Crystal; Space group; Case; Theory; Result
ZnAl; P4/mmm; (110) face, 7.9 Å film; DFT (r2SCAN); "mean distance to the nearest neighbour 2.767 Å; distance between the film's outermost nuclei 6.073 Å; shortest distance between two atoms 2.757 Å"
Y2PdGe; Amm2; (010) face, 3.9 Å film; DFT (r2SCAN); "mean distance to the nearest neighbour 2.695 Å; distance between the film's outermost nuclei 2.585 Å; shortest distance between two atoms 2.609 Å"
PdAuNiSn2; P3m1; (11-20) face, 4.4 Å film; DFT (r2SCAN); "mean distance to the nearest neighbour 2.635 Å; distance between the film's outermost nuclei 2.617 Å; shortest distance between two atoms 2.548 Å"
BaInTaO5; -; slab model of the (110) surface, about 11 Å thick (on the ordered crystal's own axes), with Pb for the outermost Ba; DFT (PBEsol); "mean distance to the nearest neighbour 2.022 Å; height between the outermost atoms 9.015 Å; distance from a replaced site to the nearest atom of the rest of the film 2.284 Å"
Ti3MoGa2; P4/mmm; (110) surface, 6.8 Å film; DFT (r2SCAN); "mean distance to the nearest neighbour 2.683 Å; distance between the film's outermost nuclei 4.842 Å; shortest distance between two atoms 2.616 Å"
Hf3Zr2N4; C2/m; (110) face, 12.1 Å film; DFT (r2SCAN); "mean distance to the nearest neighbour 2.158 Å; distance between the film's outermost nuclei 11.36 Å; shortest distance between two atoms 1.992 Å"
LaY4Au5; P4/mmm; (110) face, 7.5 Å film; DFT (r2SCAN); "mean distance to the nearest neighbour 3.013 Å; distance between the film's outermost nuclei 5.378 Å; shortest distance between two atoms 2.933 Å"
In3P2As; Pmn21; (100) face, 6.3 Å film; hybrid DFT (HSE06); "mean distance to the nearest neighbour 2.549 Å; distance between the film's outermost nuclei 4.831 Å; shortest distance between two atoms 2.514 Å"
ScHf4N4; I4/m; (001) face, 9.0 Å film; DFT (r2SCAN); "mean distance to the nearest neighbour 2.165 Å; distance between the film's outermost nuclei 6.834 Å; shortest distance between two atoms 2.119 Å"
Ga5N2PAs2; R3m; (11-20) face, 3.6 Å film; DFT (PBEsol); "mean distance to the nearest neighbour 2.094 Å; distance between the film's outermost nuclei 2.854 Å; shortest distance between two atoms 1.840 Å"
Cu2SnS3; Cmc21; (100) face, 5.7 Å film; DFT (r2SCAN); "mean distance to the nearest neighbour 2.251 Å; distance between the film's outermost nuclei 4.152 Å; shortest distance between two atoms 2.215 Å"
Ta2NbAsP2; Amm2; (110) face, 9.5 Å film; DFT (r2SCAN); "mean distance to the nearest neighbour 2.485 Å; distance between the film's outermost nuclei 9.790 Å; shortest distance between two atoms 2.394 Å"
Ba4Ag2N; P21/m; (010) face, 3.8 Å film; DFT (r2SCAN); "mean distance to the nearest neighbour 2.553 Å; shortest distance between two atoms 2.464 Å"
V3Mo3Si2; R32; (10-10) face, 5.8 Å film; DFT (r2SCAN); "mean distance to the nearest neighbour 2.427 Å; distance between the film's outermost nuclei 4.496 Å; shortest distance between two atoms 2.336 Å"
Pd2AuZn6; P-62m; (10-10) face, 19.1 Å film; DFT (r2SCAN); "mean distance to the nearest neighbour 2.609 Å; distance between the film's outermost nuclei 17.67 Å; shortest distance between two atoms 2.531 Å"
Zr4PtGa; I422; (100) surface, 6.7 Å film; DFT (r2SCAN); "mean distance to the nearest neighbour 2.742 Å; distance between the film's outermost nuclei 4.800 Å; shortest distance between two atoms 2.676 Å"